First-principles data

Crystal	Space group	Case	Method	Result
Mg2 O6 Sr1 U1	R3̄, no. 148	-	DFT-HSE06	calculated lowest direct bandgap 4.165 eV
Li2ZnBr2I2	P1	-1% uniaxial strain along [010]	r²SCANh	calculated lowest direct bandgap 4.610 eV
Ag2CdSnSe3Te	Cm	-	HSE12	calculated lowest direct bandgap 0.986 eV
CH₃BrClF	Pnma, no. 62	-	HSE06+D3(BJ)	calculated lowest direct bandgap 4.377 eV; directionally averaged hole effective mass (harmonic mean) 1.859 m0
Mg3 Se5 Te1 Zn3	P3m1, no. 156	-	DFT-HSE06	calculated lowest direct bandgap 1.691 eV; directionally averaged hole effective mass (harmonic mean) 0.345 m0
Bi1 Na2 Tl1	Pmmn, no. 59	-	DFT-PBEsol	calculated lowest direct bandgap 0.386 eV
C14H24Si2	C2/m	at 2 GPa	AK13	calculated lowest direct bandgap 5.044 eV
C₈H₄N₂Se₂	P2₁/c, no. 14	-	HSE06+D3	calculated lowest direct bandgap 3.719 eV